Task: estimate the r²SCAN+rVV10 result for Mg_3 cluster on low-cristobalite SiO2(101) with 4.9 single silanol groups per square nanometre (most stable three-dimensional or standing geometry) (remark: may include a change of the surface itself).
Answer: closest Mg···Mg contact within the cluster 3.07 Å, shortest adsorbate–O(surface) distance 2.20 Å, cluster charge by Bader (QTAIM) partitioning 0.40 e, net spin magnetisation of the cluster by Hirshfeld partitioning 0.0 μ_B and energy to detach the cluster from the support with its shape held frozen (positive if bound) 0.66 eV